Calculated properties

Calculations on intermetallic Pd2CuGa [P4/mmm, tetragonal] (-1.6% biaxial strain in the (001) plane) with DFT (LDA) (remark: doubtful) yield a ⟨vF⟩ of 5.646 10⁵ m/s.
Calculations on the strontium cobalt germanide Sr2CoGe [R3m, rhombohedral] (+2% uniaxial strain along [0001]) with r2SCAN+rVV10 (remark: doubtful) yield a ⟨vF⟩ of 3.057 10⁵ m/s.
With optB86b-vdW, we obtain for intermetallic Sc2ZrPd [P4/mmm, tetragonal] (-1% biaxial strain in the (001) plane) a ⟨vF⟩ of 2.876 10⁵ m/s.
Calculations on intermetallic Ba2IrAu [R3m, rhombohedral] (+1.2% biaxial strain in the (0001) plane) with DFT (LDA) yield a ⟨vF⟩ of 2.213 10⁵ m/s, a strain energy of 3.609 meV atom⁻¹ and an average of the two in-plane principal stresses (tension taken as positive) of 1.392 GPa.
Calculations on intermetallic RuPd3 [Pm-3m, cubic] with DFT (LDA) (remark: doubtful) yield a ⟨vF⟩ of 3.404 10⁵ m/s.
Calculations on intermetallic MgPd2Ag [Fm-3m, cubic] with optB88-vdW (remark: doubtful) yield a ⟨vF⟩ of 9.138 10⁵ m/s.
With rVV10, we obtain for In2AsP [P4/mmm] (+0.75% shear strain between [001] and [110]) (remark: doubtful) a ⟨vF⟩ of 6.341 10⁵ m/s.
With DFT (r2SCAN), we obtain for Si2CGe [C2/m, monoclinic] a ⟨vF⟩ of 7.640 10⁵ m/s.